DFT results

SrRh4Si4 (P42/nmc) by r2SCAN meta-GGA => reflectance dip wavelength 670 nm, reflectivity at the bottom of the spectral dip 45 %
tetragonal LaNiRhGaSb (P4/nmm) by r2SCAN meta-GGA => reflectance dip wavelength 480 nm, reflectivity at the bottom of the spectral dip 42 %
rhombohedral AgHf₄N₃ (R3̄m) by r2SCAN meta-GGA => reflectance dip wavelength 510 nm, reflectivity at the bottom of the spectral dip 58 %
tetragonal Mg₄Ag₅Sn (P4/mmm) by r2SCAN meta-GGA => reflectance dip wavelength 670 nm, reflectivity at the bottom of the spectral dip 74 %
cubic ZrPt₂Zn (Fm3̄m) by r2SCAN meta-GGA => reflectance dip wavelength 530 nm, reflectivity at the bottom of the spectral dip 31 %
TiTa2Nb5 (I4/mmm) by r2SCAN meta-GGA => reflectance dip wavelength 560 nm, reflectivity at the bottom of the spectral dip 47 %
tetragonal Sc₅Ru₄Pd (P4/mmm) by r2SCAN meta-GGA => reflectance dip wavelength 450 nm, reflectivity at the bottom of the spectral dip 38 %
MgNiIn (Fddd) by r2SCAN meta-GGA => reflectance dip wavelength 510 nm, reflectivity at the bottom of the spectral dip 51 %
cubic YPtCuIn (F4̄3m) by r2SCAN meta-GGA => reflectance dip wavelength 440 nm, reflectivity at the bottom of the spectral dip 26 %
tetragonal Ca₂CuZn₃Al₄ (P4̄m2) by r2SCAN meta-GGA => reflectance dip wavelength 610 nm, reflectivity at the bottom of the spectral dip 50 %
MgCu5Al2 (P4/mmm) by r2SCAN meta-GGA => reflectance dip wavelength 620 nm, reflectivity at the bottom of the spectral dip 37 %
orthorhombic AuGeS (Pca2₁) by r2SCAN meta-GGA => reflectance dip wavelength 420 nm, reflectivity at the bottom of the spectral dip 41 %
LaSe2 (I4/mmm) by r2SCAN+rVV10 => reflectance dip wavelength 500 nm, reflectivity at the bottom of the spectral dip 18 %
tetragonal MgCuAg₂ (I4̄m2) by r2SCAN meta-GGA => reflectance dip wavelength 470 nm, reflectivity at the bottom of the spectral dip 40 %
tetragonal CaZn₂Al₂ (P4/nmm) by r2SCAN meta-GGA => reflectance dip wavelength 740 nm, reflectivity at the bottom of the spectral dip 46 %
tetragonal Y₃Ru₂Cu (P4/mmm) by r2SCAN meta-GGA => reflectance dip wavelength 390 nm, reflectivity at the bottom of the spectral dip 37 %
CoRuGaAl (F-43m) by r2SCAN meta-GGA => reflectance dip wavelength 420 nm, reflectivity at the bottom of the spectral dip 39 %
monoclinic Ti₄IrIn (C2/m) by r2SCAN meta-GGA => reflectance dip wavelength 400 nm, reflectivity at the bottom of the spectral dip 47 %
tetragonal Ni₂MnGa (I4/mmm) by r2SCAN meta-GGA => reflectance dip wavelength 610 nm, reflectivity at the bottom of the spectral dip 45 %
monoclinic Sc₆BiP₂Te₃ (C2/m) by r2SCAN meta-GGA => reflectance dip wavelength 450 nm, reflectivity at the bottom of the spectral dip 33 %
rhombohedral Sc₃Zr₅N₈ (R3̄m) by r2SCAN meta-GGA => reflectance dip wavelength 460 nm, reflectivity at the bottom of the spectral dip 3 %
cubic Mg₃Ti₂Al₁₈ (Fd3̄m) by r2SCAN meta-GGA => reflectance dip wavelength 610 nm, reflectivity at the bottom of the spectral dip 68 %
tetragonal TiPd₆Tl (P4/mmm) by r2SCAN meta-GGA => reflectance dip wavelength 400 nm, reflectivity at the bottom of the spectral dip 62 %
tetragonal Mg₄AgAu₁₅ (P4/mmm) by r2SCAN meta-GGA => reflectance dip wavelength 480 nm, reflectivity at the bottom of the spectral dip 50 %